{"formula": "Pb2Cd2S3Te", "sg": "Pm", "case": "+4.5% uniaxial strain along [010], other dimensions held", "xc": "DFT-PBEsol", "minimum optical phonon frequency ω_min at the Γ point (imaginary modes negative) [cm^-1]": 24.94, "average ε_∞": 9.004, "long-wavelength index of refraction (isotropic average)": 3.001}
{"formula": "InNaLi2Cl6", "sg": "R3, no. 146", "case": "ε_biax = -0.8% in the (10-10) plane", "xc": "DFT (r2SCAN)", "minimum optical phonon frequency ω_min at the Γ point (imaginary modes negative) [cm^-1]": 89.56}
{"formula": "RhTi2", "sg": "I4/mmm, no. 139", "case": "ε_biax = -1% in the (100) plane", "xc": "PET-MAD-S 1.6 (machine-learned potential)", "minimum optical phonon frequency ω_min at the Γ point (imaginary modes negative) [cm^-1]": 187.4}
{"formula": "Hg3AuCa", "sg": "I4mm, no. 107", "xc": "hybrid DFT (HSE06)", "minimum optical phonon frequency ω_min at the Γ point (imaginary modes negative) [cm^-1]": 32.77}
{"formula": "MgSc3O", "sg": "Pm-3m, no. 221", "xc": "DFT (LDA)", "minimum optical phonon frequency ω_min at the Γ point (imaginary modes negative) [cm^-1]": 197.7}
{"formula": "BaSeSO6", "sg": "R3, no. 146", "case": "biaxially strained by +1.6% in the (0001) plane, cell otherwise fixed", "xc": "PET-OMAD-S+D3(BJ) (machine-learned potential)", "minimum optical phonon frequency ω_min at the Γ point (imaginary modes negative) [cm^-1]": 43.50}
{"formula": "Al2InNP2", "sg": "I-4m2, no. 119", "case": "+2.25% [100]/[001] shear strain", "xc": "DFT-PBEsol", "minimum optical phonon frequency ω_min at the Γ point (imaginary modes negative) [cm^-1]": 78.42, "mean κ_lat (T = 300 K) [W m-1 K-1]": 12.74, "phonon thermal conductivity perpendicular to the c-axis at 300 K [W m-1 K-1]": 15.82, "direction-averaged lattice contribution to the thermal conductivity at 300 K with every element isotopically pure [W m-1 K-1]": 12.76}
{"formula": "La2Pd2Sn", "sg": "Immm", "xc": "hybrid DFT (HSE06)", "minimum optical phonon frequency ω_min at the Γ point (imaginary modes negative) [cm^-1]": 81.71}